Simulation summary

We ran DFT-PBEsol on Na2LiSbO4 (#187) ((0001)-plane biaxial strain: +0.5%) and found that its strain normal to the (0001) plane is -0.438 %.
We ran DFT (r2SCAN) on TiSi (#65) ((001)-plane biaxial strain: +3%) (remark: doubtful) and found that its energy relative to the unstrained cell is 15.55 meV/atom.
We ran DFT-PBE on ordered Zr0.75Hf0.25O2 (#38) and found that its density is 6.986 g/cm³, its mean distance to the nearest neighbour is 2.076 Å, its lattice constant a is 3.617 Å, its lattice constant b is 7.232 Å, its lattice constant c is 10.54 Å and its mean distance from the Hf site to its 4 nearest neighbours is 2.072 Å.
When rock salt TiN (#225) is calculated with DFT (LDA) (remark: doubtful: it includes the strain energy of another functional's geometry), the formation energy is -2.45 eV per atom. Experiment gives it a formation enthalpy of -1.75 eV/atom (cubic, 298 K).